the reaction Ta((CH3)3CNH)(NH3)* → Ta((CH3)3CNH)(NH2)* + H* on N-terminated ε-TaN(10-11) / rev-vdW-DF2 (remark: this method puts whole depositions too far uphill) / reaction energy relative to isolated adsorbed species, without coadsorbate interactions -1.45 eV
MoI2* → MoI* + I* on the Mo/N-terminated β-Mo2N(001) surface / rev-vdW-DF2 (remark: this method puts whole depositions too far uphill; the program warned about an electronic state) / reaction energy relative to isolated adsorbed species, without coadsorbate interactions -0.14 eV
otherwise clean Si(001) 2×1 surface with one P atom in the nearest equivalent outermost-layer site not bonded to the site, reaction BH2* → BH* + H* (decomposition of an adsorbed fragment; the group's H moves to a surface Si atom that is three or more bonds from its site, and its B atom bonds to a surface Si atom that is two bonds from its site) at the two atoms of one dimer (Si-BH2 and Si-H), surface cell area 2.36 nm² / r2SCAN+rVV10 (remark: not checked against measurements; a bare dimer is flat rather than buckled in some state; the surface rearranged as it relaxed) / net energy change on reaction, ΔE -0.58 eV / energy of reaction to the product, lowest-energy site found -0.75 eV
reaction Ti(CH3CH(CH3)O)3(NH2)* → Ti(CH3CH(CH3)O)2(NH2)* + CH3CH(CH3)O* on N/Ti-terminated TiN(100) / r2SCAN+rVV10//rev-vdW-DF2 (remark: this method puts whole depositions too far uphill) / reaction energy relative to isolated adsorbed species, without coadsorbate interactions 1.42 eV
dissociation of adsorbed CH into C* and H* on Cu(111) / RPBE//rev-vdW-DF2 (remark: not checked against measurements) / reaction energy relative to isolated adsorbed species, without coadsorbate interactions 1.34 eV
elementary step cyclo[C(CHC)CHCHCHCHCH]* + O* -> cyclo[C(CHC)CHCCHCHCH]* + OH* on the Ru(10-11) surface / r2SCAN+rVV10//rev-vdW-DF2 (remark: not checked against measurements) / reaction energy relative to isolated adsorbed species, without coadsorbate interactions 0.79 eV
reaction H2* → 2 H* on Al-terminated RuAl(100) precovered with 7.4 Al per nm², 1.07 nm² surface supercell / RPBE//rev-vdW-DF2 (remark: not checked against measurements; a stray imaginary mode, so a lower structure may lie near) / reaction energy relative to isolated adsorbed species, without coadsorbate interactions 0.33 eV
amorphous MoO3 with 4.1 OH/nm² (model of the native oxide on Mo), reaction Hacac → acac* + H* (by O-H scission; Hacac = acetylacetone (enol)), 1.46 nm² surface unit cell / optB88-vdW//r2SCAN+rVV10 (remark: not checked against measurements; one patch of a glass that a learned potential made; the product is barely a minimum) / reaction energy from the separated reactants to the adsorbed products -0.69 eV
reaction cod* → cyclo[CH2CH2CHCHCH2CHCHCH]* + H* on Al-terminated θ-CuAl2(001), cod: 1,5-cyclooctadiene / r2SCAN+rVV10//rev-vdW-DF2 (remark: not checked against measurements) / reaction energy relative to isolated adsorbed species, without coadsorbate interactions 0.37 eV
amorphous SiO2 with 4.1 OH/nm², reaction O-[C2H6ClSi]* + MoCl5 → O-MoCl4* + [C2H6ClSi]Cl at a full inhibitor layer of dichlorodimethylsilane (bound by SiMe2Cl2 + H* → SiC2H6Cl* + HCl; 2.8 per nm²), 1.45 nm² surface unit cell / optB88-vdW//r2SCAN+rVV10 (remark: not checked against measurements; one patch of a glass that a learned potential made; the slab has a lower form) / reaction energy from the separated reactants to the adsorbed products -0.39 eV / reaction energy to the fully separated products, referenced to the separated reactants 0.26 eV
amorphous HfO2 with 6.7 OH/nm², reaction O-H* + HfCp(NMe2)3 → O-Hf(C5H5)(NMe2)2* + HNMe2 (HfCp(NMe2)3 = (cyclopentadienyl)tris(dimethylamido)hafnium) at a full inhibitor layer of methanesulfonic acid (bound by MeSO3H + OH* → CH3SO3* + H2O; 4.2 per nm²), 1.19 nm² surface unit cell / rev-vdW-DF2//r2SCAN+rVV10 (remark: not checked against measurements; a product has no bond to the surface, and might desorb; a surface atom is drawn up, over an unknown barrier; one patch of a glass that a learned potential made) / reaction energy from the separated reactants to the adsorbed products 0.59 eV / reaction energy to the fully separated products, referenced to the separated reactants 0.45 eV
bond-breaking step that turns adsorbed CH3CCH into adsorbed CH3CC plus hydrogen adatom on Al/Sc-terminated Al3Sc(111) / r2SCAN+rVV10//rev-vdW-DF2 (remark: not checked against measurements) / reaction energy relative to isolated adsorbed species, without coadsorbate interactions 0.22 eV
amorphous Si40O40N18C10H14 cell representing SiOCN with 11 at.% H, reaction Si-O + NH3 → Si-NH2 + H-O of one molecule with one Si-O bond, Si–O scission at a site chosen as representative, 1.63 Å bond, target Si bound to 1 O, 2 N and 1 C, leaving-group O shared by 2 Si with a bridging angle of 114° / PBE0-D3(BJ) on r2SCAN+rVV10 geometries (remark: the same calculation in r2SCAN+rVV10 missed its lab check on reaction energies; the glass is a bond-switching model) / reaction energy relative to the gas-phase molecule and the pristine glass (negative = exothermic) 1.71 eV
*CH3OH → *CH2OH + *H on CH2CHCH2*-precovered Rh(111), 3.0 CH2CHCH2* nm⁻², 1.01 nm² surface supercell / RPBE//rev-vdW-DF2 (remark: not checked against measurements) / reaction energy relative to isolated adsorbed species, without coadsorbate interactions 0.46 eV
bare (110) face of tungsten, reaction MoOCl4 → MoOCl3* + Cl* at a full inhibitor layer of 3-hexyne (bound by hexyne → C6H9* + ½ H2; 3.4 per nm²), less one molecule per cell,, 1.48 nm² surface unit cell / optB88-vdW//r2SCAN+rVV10 (remark: not checked against measurements; its electronic state is in doubt) / reaction energy from the separated reactants to the adsorbed products -4.88 eV
Mo(110) surface, no adsorbates or surface termination groups, reaction MoCl3* → MoCl2* + Cl* (further dissociation; following MoCl5 → MoCl4* + Cl* and then MoCl4* → MoCl3* + Cl*; the grafted Mo is bonded to three Mo of the surface), surface cell area 1.12 nm² / rev-vdW-DF2//r2SCAN+rVV10 (remark: not checked against measurements) / net energy change on reaction, ΔE -0.55 eV / energy of reaction to the product, lowest-energy site found -0.88 eV
bond-breaking step that turns adsorbed SiCl2I into adsorbed SiCl2 plus iodine adatom on Ni/Si-terminated NiSi(111) / r2SCAN+rVV10//rev-vdW-DF2 (remark: not checked against measurements) / reaction energy relative to isolated adsorbed species, without coadsorbate interactions -0.71 eV
the reaction Ir(CH2CHCHCH2)(Cp)* → Ir(cyclo[CCHCHCHCH])(CH2CHCHCH2)* + H* on Ir(111) / rev-vdW-DF2 (remark: this method puts whole depositions too far uphill) / reaction energy relative to isolated adsorbed species, without coadsorbate interactions -3.13 eV
elementary step Al(CH3)3* + RhCl(PF3)2* → Al(CH3)3Cl* + Rh(PF3)2* on Al/Rh-terminated RhAl(110) / rev-vdW-DF2 (remark: this method puts whole depositions too far uphill; a pose with a barely broken bond is lower) / reaction energy relative to isolated adsorbed species, without coadsorbate interactions -0.35 eV
reaction Hf(N(CH3)2)2(NH2)* → Hf(N(CH3)2)2* + NH2* on Hf/N-terminated HfN(100) / rev-vdW-DF2 (remark: this method puts whole depositions too far uphill; the program warned about an electronic state) / reaction energy relative to isolated adsorbed species, without coadsorbate interactions 0.31 eV
reaction cyclo[CH2CH2CH2CH2CH]* → cyclo[CH2CH2CH2CHCH]* + H* on Al-terminated γ-TiAl(110) / r2SCAN+rVV10//rev-vdW-DF2 (remark: not checked against measurements; the slab's lower magnetic state isn't used) / reaction energy relative to isolated adsorbed species, without coadsorbate interactions -0.19 eV
splitting of chemisorbed COOH into adsorbed CO2 and a hydrogen adatom on Si-terminated WSi2(112) with the tetragonal structure / optB88-vdW//rev-vdW-DF2 (remark: not checked against measurements) / reaction energy relative to isolated adsorbed species, without coadsorbate interactions -0.91 eV
otherwise clean Si0.5Ge0.5(001)-(2×1) coherently strained to Si (−2.0% strain), reaction Cl* + H* → HCl(g) (recombinative desorption) at neighbouring atoms of two dimers in one row (Si-Cl and Si-H), surface cell area 2.36 nm² / r2SCAN+rVV10 (remark: not checked against measurements; one random arrangement of the alloy) / E_rxn to fully separated products 2.65 eV / ΔEr to the adsorbed product state, prior to desorption 2.24 eV / desorption energy of the volatile product 0.41 eV
reaction Ti(CH3)2(Cp)* → Ti(CH3)(Cp)* + CH3* on Si-terminated C49-TiSi2(021) (axes a < c < b) / optB88-vdW//rev-vdW-DF2 (remark: this method puts whole depositions too far uphill) / reaction energy relative to isolated adsorbed species, without coadsorbate interactions -1.20 eV
amorphous Si3N4 with 4.3×10¹⁴ cm⁻² NH2 and 4.3×10¹⁴ cm⁻² NH, reaction N-H* + EtI → N-C2H5* + HI (EtI = iodoethane), 1.16 nm² surface unit cell / rev-vdW-DF2//r2SCAN+rVV10 (remark: not checked against measurements; its edge-sharing tetrahedra may be unusually reactive; one patch of a glass that a learned potential made; the slab has a lower form) / reaction energy to the fully separated products, referenced to the separated reactants 0.22 eV
dissociation of adsorbed SiH3I into SiH2I* and H* on Si-terminated CoSi2(111) / r2SCAN+rVV10//rev-vdW-DF2 (remark: not checked against measurements) / reaction energy relative to isolated adsorbed species, without coadsorbate interactions -1.37 eV
the reaction Si3H8* + I* → SiH3SiH2SiH2* + HI* on Si-terminated tetragonal MoSi2(112) / optB88-vdW//rev-vdW-DF2 (remark: not checked against measurements) / reaction energy relative to isolated adsorbed species, without coadsorbate interactions 0.67 eV
NiO* → Ni* + O* on Ni(111) / optB88-vdW//rev-vdW-DF2 (remark: this method puts whole depositions too far uphill) / reaction energy relative to isolated adsorbed species, without coadsorbate interactions -0.16 eV
the reaction CH3N(CH2)CH2CH(CH3)O* → CH3CH(O)CH2N(CH2)CH2* + H* on Ni-terminated δ-Ni2Si(100) (axes b < a < c) / RPBE//rev-vdW-DF2 (remark: not checked against measurements) / reaction energy relative to isolated adsorbed species, without coadsorbate interactions 0.15 eV
dimer-reconstructed Si(100)-(2×1) surface with each dimer atom capped by one Cl, etch step (*Si)GeCl3 + *Si-Cl → *Si-*Si + GeCl4(g), where the two that stay were already bonded before the step (GeCl4 leaving, with a neighbour's Cl; once the site has reacted with 2 Cl2; Ge in place of the reacting Si atom), surface unit cell of 1.18 nm² / rev-vdW-DF2//r2SCAN+rVV10 (remark: r2SCAN+rVV10 missed its lab check on desorption; includes the strain of a crowded layer) / energy of reaction with the products at infinite separation -0.03 eV
dissociation of adsorbed CH3CHCH2 into CH3CHCH* and H* on Si-terminated Mo3Si(110) / optB88-vdW//rev-vdW-DF2 (remark: not checked against measurements) / reaction energy relative to isolated adsorbed species, without coadsorbate interactions 0.13 eV
fluorinated monoclinic ZrO2(-111), with 18.0 F per nm², etch step *ZrF4 + HF(g) → *ZrF4-F + H (on 1 O) (HF splitting its H-F bond), at a site with one Zr that starts bonded to O at 1.97, O at 1.99, O at 2.24, F at 2.02, F at 2.07, F at 2.16 and F at 2.36 Å, 1.33 nm² cell / rev-vdW-DF2//r2SCAN+rVV10 (remark: not checked against measurements; the product is barely a minimum; the surface is metastable, as it has a lower form) / reaction energy ΔEr (product relative to isolated reactants) 0.56 eV